Calculated properties

Calculations on an ordered alloy with Sn substituting for 1 of 8 Si atoms in Si in Fd-3m, no. 227 (neutral Si7Sn cell of symmetry P-43m, in tension along [111], other stresses relaxed) with HSE06 on r2SCAN geometries (remark: not checked against measurements; a rough estimate, from a coarse k-mesh; earlier instabilities weren't tested) yield an ideal tensile strength (estimated at r2SCAN's peak strain) of 19.6 GPa.
Calculations on cubic Al in Fm-3m, no. 225 (under a constant hydrostatic pressure of 8 GPa, in tension along [111], other stresses relaxed, stress and strain counted from the hydrostatic state) with DFT-PBEsol (remark: not checked against measurements; in r2SCAN an instability sets in before the peak) yield an ideal tensile strength (first peak of the true stress) of 19.7 GPa and an engineering tensile strain at the peak stress of 37.5 %.